formula; space group; method; remark; result
Ba4Be4Ge19; #217; r2SCAN; -; "crystallographic density Dx 5.70 g cm⁻³; E_compound − E_competing phases -5 meV/atom; cohesive energy 3.88 eV per atom"
CuZn2AlTe4; I-42m; DD-r²SCANH with spin-orbit coupling; -; offset of the lowest direct gap above the band gap computed with DD-r²SCANH 0.00 eV
ordered Na0.5Li0.5La3Co2ZnB2; #99; r²SCAN+rVV10; the magnetic order is undecided; "site magnetic moment (max.) 0.13 μB; μ0M 0.01 T; magnitude of the spin polarization at the Fermi level 10 %"
Zn4PtO6; #71; HSE06; -; "theoretical Eg^dir 2.77 eV; theoretical band gap with SOC 2.69 eV; crystallographic density Dx 7.71 g cm⁻³; E_compound − E_competing phases 100 meV/atom"
RbTa2S4(0 1 0); #59; r2SCAN; -; surface energy per unit area 0.35 J m⁻²
BaSrRhPdB2N2; #115; r2SCAN; -; "crystallographic density Dx 6.56 g cm⁻³; E_compound − E_competing phases 81 meV/atom; cohesive energy 5.32 eV per atom; total DOS at the Fermi energy 0.12 per eV per atom"
LuAgSe2; Pnma; HSE06; -; net magnetization 0.00 μB/atom
W7Sb4S14; #147; r2SCAN; -; ε∞ (r2SCAN) 10.61